At the evGW0@r2SCAN level, Cl$_{4}$Cs$_{2}$F$_{2}$Mn [I4/mmm] shows a theoretical band gap of 4.65 eV.
At the DFT (PBEsol) level, Cd$_{5}$Hg$_{3}$S$_{8}$ [P3m1] (under biaxial strain of -2% in the (0001) plane) shows a theoretical band gap of 0.22 eV.
At the r2SCAN+D3(BJ)-ATM level, BiCuHfS$_{4}$ [Imma] shows a theoretical band gap of 0.63 eV.
According to DFT (r2SCAN), Mg$_{3}$BN$_{3}$ (magnesium boron nitride) [P4/mmm] (-1% [001] uniaxial strain) has a theoretical band gap of 0.53 eV.
At the HISS level, Si$_{4}$Ti$_{2}$WZr [Pm] shows a theoretical band gap of 0.00 eV.
At the HSE03+SOC level, N$_{2}$Sc$_{2}$Ti [R-3m] shows a theoretical band gap of 0.00 eV.
At the PBEsol+SOC level, Nb$_{2}$Pb [I4/mmm] shows a theoretical band gap of 0.00 eV.
At the hybrid DFT (HSE06) level, Cu$_{4}$LiRh [F-43m] shows a theoretical band gap of 0.00 eV.
At the rVV10 level, Ag$_{3}$Hg$_{2}$ [C2/m] shows a theoretical band gap of 0.00 eV.
According to DFT (LDA), In$_{2}$S (indium(I) sulfide) [P-3m1] has a theoretical band gap of 0.00 eV.
At the MS0 level, Mg3HgS4 [P-43m] (-0.75% uniaxial strain along [001]) shows a theoretical band gap of 2.46 eV.
At the hybrid DFT (HSE06) level, Li$_{3}$PO$_{4}$ (lithium phosphate) [I-42m] shows a theoretical band gap of 7.97 eV. When Li3PO4 (γ, Pnma) is measured, the band gap is 8.0 eV (single crystal).
According to optB88-vdW, BV$_{2}$ [I4/mcm] has a theoretical band gap of 0.00 eV.
According to DFT (PBEsol), PdRb$_{2}$Se$_{2}$ [Immm] (fixed Cs$_{2}$PdSe$_{2}$ cell) has a theoretical band gap of 0.80 eV.
According to hybrid DFT (HSE06), La$_{2}$Pd$_{2}$Si [Immm] has a theoretical band gap of 0.00 eV.
At the DSH level, AgBC$_{4}$N$_{4}$ (silver tetracyanoborate) [P-43m] shows a theoretical band gap of 8.99 eV.